Simulation summary

intermetallic Zr₃Pb (I-4, tetragonal)
functional: DFT-r2SCAN
bulk modulus K: 92 GPa

Lu6In5RhO18 (Cm)
functional: r2SCANh
theoretical minimum direct band gap: 2.08 eV
density: 8.37 g/cm³
energy relative to competing phases: 78 meV atom⁻¹